First-principles data

crystal, space group, theory, B0 [GPa]
SnAs2S6, R3, r²SCAN+rVV10, 22
lithium zinc fluoride (LiZn2F5), Cmcm, DFT (r2SCAN), 72